With r2SCAN+rVV10//rev-vdW-DF2, we obtain for the surface reaction Mo(PF3)6_ads → Mo(PF3)5_ads + PF3_ads on Mo(110) with a N precoverage of 4.6 × 10¹⁴ atoms/cm² (in-plane cell area 1.75 nm²) (remark: the same calculation in rev-vdW-DF2 missed its lab check on clean surfaces' barriers; the layer rearranges into a higher form than its reference, and a lower one may exist; an adsorbed state may be short-lived; the search may have missed a lower arrangement of the layer; only an estimate, as no saddle converged) a reverse activation barrier from the separately adsorbed products of 4.70 eV. With HSE06 on r2SCAN+rVV10 geometries, we obtain for tetragonal (P42/nmc) ZrO2 co-doped with 9.38 at.% Ga and 9.38 at.% V (cation basis) (zero pressure, one Zr26Ga3V3O64 SQS) (remark: the same calculation in r2SCAN+rVV10 missed its lab check; the polar phase is strongly distorted; the tetragonal cell is distorted, and is tetragonal only on average) an energy relative to the polar Pca21 phase of -47.3 meV per formula unit. With r2SCAN ΔSCF on HSE06 geometries, we obtain for an O atom (bonded to 2 Si at 1.61 to 1.66 Å with an angle of 135°; 3.6 Å from the defect's centre; 0.5 Å into the Si from the interface) at a Si dangling bond (backed by three Si, a model of the Pb1 centre) with Sb in place of the Si (charge 0; 0.3 Å into the Si from the interface) in a stack of SiO2 on (001) silicon (remark: atoms' shifts narrowly missed their lab check; one small model of the interface; includes this model's interface dipole) a core-level O 1s binding-energy shift (relative to the mean line inside the amorphous SiO2 without the defect) of -1.48 eV. With HSE06-D3(BJ) on r2SCAN+rVV10 geometries, we obtain for one O2 molecule on free-standing monolayer 1H-MoS2 with one Mo vacancy (remark: r2SCAN+rVV10 missed its lab check on the few such cases measured; the molecule can also react with the sheet) an adsorption energy (in its physisorption well, negative if bound) of -0.112 eV. With harmonic transition-state theory on RPBE//rev-vdW-DF2, we obtain for *CH3CH2CH3 → *CH3CH2CH2 + *H on the Si/Ti-terminated Ti5Si3(0001) facet (remark: the program warned about an electronic state; the reactant is unbound in this method, so this means little) a log10 of the forward rate constant in s⁻¹ (200 °C) of 6.3, a log10 of the forward rate constant in s⁻¹ (300 °C) of 7.4 and a log10 of the forward rate constant in s⁻¹ (400 °C) of 8.1. With r2SCAN+rVV10, we obtain for the band of the antisymmetric deformation of CH3 bonded to N (12 modes per cell) at the reacting site before the step O-Mo(NMe2)3* → O-MoH(NMe2)2* + MeN=CH2 (earlier: Mo(NMe2)4 binds at O-H and loses NMe2 as HNMe2) on α-cristobalite SiO2(101) slab bearing 4.9 single silanols (≡Si-OH) per square nanometer of surface (in-plane cell area of 1.6 nm²) (remark: such values missed their lab check in r2SCAN+rVV10) a harmonic wavenumber (intensity-weighted mean) of 1475 cm-1 and a harmonic wavenumber with D in place of H of 1061 cm-1. Calculations on bulk GaP (F-43m) in which Zn substitutes for 6.25% of the Ga (N_Zn = 1.5×10²¹ cm⁻³) (neutral dopants arranged periodically, fixed undoped r2SCAN cell, without spin-orbit interaction) with LAK on r2SCAN geometries (remark: the same calculation in HSE06 missed its lab check) yield an optical effective mass (undoped host with as many holes in rigid bands) of 0.510 m_e and a unscreened plasma energy (undoped host with as many holes in rigid bands) of 2.04 eV. With ωB97X-D3(BJ), we obtain for gaseous Ti(OMe)4(SMe2) (name: (dimethyl sulfide)tetramethoxotitanium) a zero-point energy of 6.693 eV. With binary-encounter-Bethe (BEB) theory on G0W0 levels//ωB97X-D3(BJ), we obtain for gaseous YCl3(CO) (name: carbonyltrichloroyttrium) (remark: not checked against measurements) a total electron-impact ionization cross section at 100 eV of 16.7 Å², a total electron-impact ionization cross section at 200 eV of 13.0 Å², a total electron-impact ionization cross section at 500 eV of 7.57 Å² and a total electron-impact ionization cross section at 1000 eV of 4.57 Å². Calculations on a surface As atom (bonded to 2 Ga, and to O of the adsorbate; 0.2 Å above the adsorbate-free surface's top heavy atom) beside intact adsorbed RuO4 on clean GaAs(110) (at a coverage of 0.74/nm²) with r2SCAN on r2SCAN+rVV10 geometries (remark: partly dissociated, with a bond stretched by over 18%; a bond of the surface opens) yield a Bader charge of As (ground state) of 0.13 e and a Bader charge of As (with the core hole, counting its charge) of 0.06 e. With LAK with a full core hole on r2SCAN geometries, we obtain for an O atom (neighbours Ga at 1.90 Å (which has 4 O), Ga at 1.97 Å (5 O), Zn at 2.01 Å (4 O), Zn at 2.12 Å (5 O)) in non-crystalline Ga-Zn oxide of metal composition Ga:Zn = 1:1 (quenched structure 2 without defects, reorganized into a lower-energy form, spectrum broadened by 1 eV, energy scale aligned using the measured ZnO peak) (remark: not checked against measurements; a learned potential made the glass) a peak cross-section of the O K-edge absorption (1st of 3 peaks) of 1.27 Mb, a peak cross-section of the O K-edge absorption (2nd of 3 peaks) of 1.02 Mb and a peak cross-section of the O K-edge absorption (3rd of 3 peaks) of 0.40 Mb. With harmonic transition-state theory on RPBE//rev-vdW-DF2, we obtain for the reaction Cu(cyclo[CCH2CH2CHCHCH2CH2CH])(hfac)* → Cu(hfac)* + cyclo[CCH2CH2CHCHCH2CH2CH]* on Al/Cu-terminated θ-CuAl2(101) (hfac: hexafluoroacetylacetonate) (remark: the saddle has no imaginary mode on a rigid slab; the barrier may be too low, as DFT didn't follow the whole path) a log10 of the forward rate constant in s⁻¹ (200 °C) of 12.5, a log10 of the forward rate constant in s⁻¹ (300 °C) of 12.6, a log10 of the forward rate constant in s⁻¹ (400 °C) of 12.6 and a log10 of the backward rate constant in s⁻¹ (300 °C, per site at unit coverages) of 3.1.